Computed values

r²SCAN+rVV10 with PBEsol's Born charges and ε∞ predicts that Hf-substituted perovskite BaZrO$_{3}$ (6 Hf on Zr sites per 8 formula units) (single SQS cell clamped at its stress-free shape and volume, P4/mmm space group, pseudocubic setting with a ≤ b ≤ c, one domain, T = 0 K) (remark: this method missed its lab check) has a mean static permittivity of 37.8, a static permittivity along a of 37.8, a static permittivity along b of 37.8 and a static permittivity along c of 37.9.